Relaxed structures from a DFT study of ClF3 adsorbed on a free monolayer of WSe2

They can include metastable forms and reference structures, such as a clean host or a free molecule. Learned potentials proposed many of the starting structures, and made any amorphous part.

A slab (ClF3Se32W16), relaxed in r2SCAN+rVV10 with the first atom held:
52
Lattice="13.1999 0 0 -6.5999 11.4314 0 0 0 24" pbc="T T F"
Se 1.65 0.953 5
Se 4.948 0.954 5
Se 8.25 0.952 5.018
Se 11.551 0.953 4.999
Se 0 3.81 5
Se 3.3 3.81 5.002
Se 6.597 3.811 5
Se 9.9 3.811 4.998
Se -1.651 6.668 4.996
Se 1.65 6.668 5
Se 4.949 6.668 5
Se 8.249 6.668 5
Se -3.3 9.527 5
Se -0.001 9.526 4.998
Se 3.3 9.525 4.999
Se 6.599 9.526 5.001
W 0 1.904 6.665
W 3.298 1.905 6.667
W 6.584 1.914 6.669
W 9.915 1.914 6.67
W -1.652 4.764 6.662
W 1.649 4.763 6.665
W 4.949 4.764 6.667
W 8.25 4.761 6.664
W -3.3 7.62 6.663
W -0.002 7.621 6.662
W 3.301 7.621 6.665
W 6.599 7.62 6.664
W -4.95 10.48 6.664
W -1.649 10.479 6.664
W 1.65 10.46 6.67
W 4.948 10.48 6.665
Se 4.942 0.949 8.335
Se 1.648 0.952 8.331
Se 8.252 0.951 8.296
Se 11.557 0.951 8.336
Se -0.002 3.812 8.329
Se 3.297 3.811 8.331
Se 6.598 3.818 8.335
Se 9.902 3.822 8.333
Se -1.65 6.668 8.328
Se 1.648 6.669 8.329
Se 4.949 6.669 8.331
Se 8.25 6.669 8.328
Se -3.3 9.525 8.328
Se -0.009 9.518 8.333
Se 3.305 9.52 8.335
Se 6.599 9.526 8.329
Cl 8.845 0.606 11.038
F 9.708 2.127 11.073
F 1.406 10.504 11.053
F 9.251 0.369 12.638

A slab (ClF3Se32W16), relaxed in r2SCAN+rVV10 with the first atom held:
52
Lattice="13.1999 0 0 -6.5999 11.4314 0 0 0 24" pbc="T T F"
Se 1.65 0.953 5
Se 4.949 0.951 4.997
Se 8.253 0.952 4.996
Se 11.549 0.954 5
Se 0.001 3.811 4.997
Se 3.298 3.811 4.996
Se 6.6 3.811 5.013
Se 9.903 3.81 4.996
Se -1.65 6.67 4.999
Se 1.65 6.669 4.999
Se 4.949 6.671 4.995
Se 8.252 6.672 4.997
Se -3.299 9.527 5
Se 0 9.527 4.999
Se 3.301 9.527 4.997
Se 6.6 9.527 5
W 0 1.907 6.663
W 3.302 1.908 6.663
W 6.601 1.885 6.664
W 9.898 1.907 6.666
W -1.649 4.763 6.662
W 1.65 4.762 6.663
W 4.931 4.775 6.665
W 8.269 4.774 6.664
W -3.3 7.623 6.665
W 0 7.622 6.663
W 3.302 7.623 6.662
W 6.599 7.62 6.663
W -4.949 10.479 6.664
W -1.651 10.479 6.665
W 1.652 10.48 6.662
W 4.949 10.479 6.663
Se 4.946 0.949 8.333
Se 8.256 0.946 8.334
Se 1.65 0.954 8.328
Se 11.55 0.953 8.329
Se 0 3.812 8.329
Se 3.292 3.81 8.334
Se 6.599 3.812 8.279
Se 9.911 3.81 8.333
Se -1.648 6.668 8.328
Se 1.651 6.669 8.328
Se 4.947 6.678 8.334
Se 8.252 6.675 8.333
Se -3.3 9.527 8.33
Se 0.002 9.526 8.328
Se 3.3 9.527 8.329
Se 6.6 9.527 8.328
F 8.1 2.994 11.096
Cl 6.576 3.861 11.058
F 5.051 4.73 11.057
F 6.574 3.891 12.73

A slab (ClF3Se32W16), relaxed in r2SCAN+rVV10 with the first atom held:
52
Lattice="13.1999 0 0 -6.5999 11.4314 0 0 0 24" pbc="T T F"
Se 1.65 0.953 5
Se 4.948 0.953 5.002
Se 8.247 0.954 5.003
Se 11.547 0.953 5.017
Se -0.002 3.813 5
Se 3.296 3.81 5.001
Se 6.595 3.809 4.999
Se 9.898 3.813 4.996
Se -1.651 6.669 5.002
Se 1.647 6.67 5.002
Se 4.944 6.669 4.999
Se 8.249 6.671 4.995
Se -3.302 9.529 5.002
Se 0 9.529 5.005
Se 3.297 9.527 5.004
Se 6.599 9.527 4.996
W 0.012 1.915 6.668
W 3.298 1.905 6.666
W 6.596 1.906 6.667
W 9.883 1.92 6.67
W -1.654 4.763 6.666
W 1.646 4.765 6.666
W 4.947 4.764 6.664
W 8.247 4.766 6.659
W -3.303 7.622 6.664
W -0.001 7.622 6.668
W 3.296 7.621 6.667
W 6.599 7.621 6.659
W -4.954 10.479 6.667
W -1.652 10.481 6.668
W 1.65 10.482 6.671
W 4.952 10.461 6.67
Se 1.654 0.951 8.336
Se 4.947 0.954 8.332
Se 8.242 0.956 8.337
Se 11.55 0.956 8.295
Se -0.002 3.818 8.336
Se 3.298 3.812 8.331
Se 6.598 3.814 8.328
Se 9.889 3.826 8.333
Se -1.654 6.67 8.331
Se 1.648 6.668 8.332
Se 4.95 6.668 8.328
Se 8.247 6.669 8.326
Se -3.303 9.526 8.331
Se -0.003 9.527 8.333
Se 3.297 9.522 8.337
Se 6.606 9.513 8.333
Cl 12.055 1.251 11.066
F 11.203 2.779 11.099
F 6.324 11.165 11.097
F -0.75 1.473 12.669
